orthorhombic K3Tl4Te4 (space group Immm) / DFT (r2SCAN) / transparency bandwidth above the lowest plasmon energy: 0.07 eV / width of the photon-energy interval showing hyperbolic behaviour: 0.17 eV / C*: 7 / L* value: 60.4 / CIELAB red–green component: -1 / b*: -7
cubic CuIn5S8 (space group F-43m) / Boltzmann equation in r2SCAN / Wigner coherence term as a fraction of the total lattice thermal conductivity at 300 K (r2SCAN, Boltzmann transport): 8.15 % / max-to-min anisotropy ratio of the phonon thermal conductivity at 300 K from r²SCAN BTE calculations: 1.00 / smallest principal value of the lattice thermal conductivity tensor at 300 K from the Boltzmann transport equation with r²SCAN: 3.49 W/m-K / average phonon linewidth-to-frequency ratio at 300 K from the Boltzmann transport equation with r2SCAN: 2.59 % / average lattice thermal conductivity at 300 K (r2SCAN): 3.49 W/m-K
orthorhombic BaCd (space group Cmcm), start: r²SCAN / G₀W₀@r2SCAN / inelastic lifetime τ of 2 eV electrons in the G0W0 approximation: 2.33 fs / G0W0 electron inelastic mean free path at 2 eV: 1.1 nm / hot-hole lifetime at 2 eV (G0W0): 1.8 fs / G0W0 hole inelastic mean free path at 2 eV: 0.8 nm / G0W0 electron inelastic mean free path at 5 eV: 0.5 nm
tetragonal Ba2In7Ge (space group P-4m2) / DFT (r2SCAN) / ρ: 6.45 g/cm³ / energy above the convex hull of competing phases: 23 meV atom⁻¹ / cohesion energy: 2.95 eV/atom / density of states at the Fermi level: 0.26 per eV per atom
NaZn2InTe4 (space group I-42m), temperature: 300, mass of: Na, mass: 6.9 / Boltzmann equation in r2SCAN+rVV10, with Na's mass set to 6.9 / directionally averaged κL at 300 K from the r2SCAN phonon BTE with one element's mass altered: 1.71 W/m-K / largest eigenvalue of κ_lat (r2SCAN, phonon BTE, T = 300 K, one element's mass altered): 1.85 W/m-K / κ_lat along the lowest-conductivity axis (T = 300 K, BTE, r²SCAN, mass of one atomic species changed): 1.42 W/m-K / κL,max/κL,min at 300 K (r²SCAN, BTE, mass of one element modified): 1.30 / orientationally averaged lattice thermal conductivity κl at 300 K with monoisotopic elements and mass substitution on one species (Peierls–Boltzmann equation, r2SCAN): 1.73 W/m-K / average phonon linewidth-to-frequency ratio at 300 K from the r2SCAN Boltzmann transport equation with the mass of one element modified: 2.60 %
Sr3Y2Ge3O12 (space group Ia-3d) / hybrid DFT (HSE06) / theoretical minimum direct band gap: 5.06 eV / theoretical fundamental gap including spin–orbit effects: 5.06 eV / ρ: 5.01 g/cm³ / energy above the convex hull of competing phases: -38 meV atom⁻¹
trigonal Mn2TiO6 (space group P-31m) / DFT (r2SCAN) / total magnetic moment per atom: 0.0 μB/atom
wurtzite MgTe (space group P6_3mc), temperature: 300, mass of: Mg, mass: 39.3 / Boltzmann equation in the hybrid HSE06, with Mg's mass set to 39.3 / relative coherence contribution to the lattice thermal conductivity at 300 K (BTE, HSE06, mass of one element modified): 0.21 % / relative contribution of four-phonon processes to the scattering of heat-carrying modes at 300 K, from the HSE06 Boltzmann transport equation with the atomic mass of one element modified: 22.7 % / median mean free path for heat conduction at 300 K from the phonon Boltzmann equation with HSE06 and a modified mass for one element: 111.4 nm / κ_lat(300 K) along the a axis from the BTE with HSE06 force constants and mass substitution on one element: 12.11 W/m-K / b-axis lattice thermal conductivity κ_lat at 300 K with mass substitution on one element (HSE06, phonon BTE): 12.11 W/m-K / lattice thermal conductivity along the c axis at 300 K (BTE, HSE06) with the atomic mass of one element altered: 13.30 W/m-K
rhombohedral CdGaSbTe (space group R3m), shells: Sb 5p Te 5p / PBEsol-1/2 on Sb 5p and Te 5p / band gap in PBEsol-1/2 on Sb 5p and Te 5p: 0.72 eV
CoGa2O4 (space group Fd-3m) / DFT (r2SCAN) / elastic shear modulus: 80 GPa / elastic modulus: 212 GPa
tetragonal Y2RuCd (space group P4/mmm) / r2SCAN+rVV10 / volume: 23 Å3/atom
cubic Ba2IrSiO6 (space group Fm-3m) / DFT (r2SCAN) / compression modulus: 196 GPa
tetragonal TaMo8 (space group I4/mmm), spin-orbit: if heavy / the Boltzmann equation for a metal (on r2SCAN's electron-phonon coupling, with PBEsol's spin-orbit correction) / ρph(300 K): 7.00 uOhm cm / minimum over directions of the phonon-limited resistivity ρ at 300 K (r2SCAN, with SOC correction if any): 6.22 uOhm cm / resistivity anisotropy ρ_max/ρ_min (r2SCAN, with any spin-orbit correction): 1.49 / electron λ_mfp(300 K): 19.2 nm / Drude relaxation time at 300 K (r2SCAN, with any spin-orbit correction): 20.6 fs / r2SCAN resistivity of a square wire of width 8 nm at 300 K, including any spin-orbit correction: 18.9 uOhm cm
hexagonal Sr4Cu3Si (space group P-6m2) / r2SCAN, for the best-conducting or the mean polarisation (remark: above a zero of ε1 at 4.56 eV that is too damped to count) / Epl of the lowest plasmon mode (best-conducting or average polarization): 6.33 eV
tetragonal Cu2CdSnTe4 (space group I-42m) / r2SCAN+rVV10 / compression modulus: 52 GPa
orthorhombic Mg2HgS3 (space group Cmc2_1) / G0W0 with spin-orbit coupling / theoretical electronic band gap: 3.6 eV
orthorhombic AgCd2GaS4 (space group Pmn2_1) / Boltzmann equation in r2SCAN / Wigner coherence term as a fraction of the total lattice thermal conductivity at 300 K (r2SCAN, Boltzmann transport): 5.19 % / max-to-min anisotropy ratio of the phonon thermal conductivity at 300 K from r²SCAN BTE calculations: 1.15 / smallest principal value of the lattice thermal conductivity tensor at 300 K from the Boltzmann transport equation with r²SCAN: 1.84 W/m-K / average phonon linewidth-to-frequency ratio at 300 K from the Boltzmann transport equation with r2SCAN: 2.21 % / average lattice thermal conductivity at 300 K from the Boltzmann transport equation with r2SCAN: 1.98 W/m-K
tetragonal SrCdF4 (space group I4_1/a), temperature: 300 / Boltzmann equation in PET-MAD, on a structure that the potential relaxed and DFT didn't / mean frequency-normalised phonon linewidth at 300 K from MLIP-based Boltzmann transport: 12.61 %
rhombohedral perovskite LaGaO3 / DFT (r2SCAN) / formation energy: -3.0 eV/atom
orthorhombic CaAgAs (space group Pnma), (100) slab / DFT (r2SCAN) / surface energy σ: 0.9 J/m²
tetragonal RbHg2In4 (space group I4/mmm), (211) slab / r2SCAN+rVV10 (remark: perhaps lowered by a distortion) / surface energy σ: 0.3 J/m²
YScO3 (space group Pnma) / hybrid DFT (HSE06) / lattice thermal conductivity κa at 300 K (Boltzmann transport, HSE06 hybrid functional): 3.52 W/m-K / lattice thermal conductivity along the b axis at 300 K from the Boltzmann transport equation with HSE06: 3.28 W/m-K / BTE-predicted c-direction phonon thermal conductivity κph at 300 K in HSE06: 3.23 W/m-K / thermal-conductivity-weighted median phonon mean free path at 300 K from HSE06 BTE calculations: 24.6 nm / isotopically pure mean κL at 300 K (HSE06, BTE): 3.35 W/m-K / τ_4ph⁻¹/τ_tot⁻¹ for heat-carrying phonons at T = 300 K (HSE06, Boltzmann equation): 16.1 % [measured: YScO3 (cubic sesquioxide, Ia-3): thermal conductivity 4.1 W/(m K) (single crystal, undoped)]
tetragonal CuMg2AlTe4 (space group I-42m) / DFT (r2SCAN) / compression modulus: 45 GPa
rhombohedral MgHfO3 (space group R3c) / r2SCAN+rVV10 / volume: 11 Å3/atom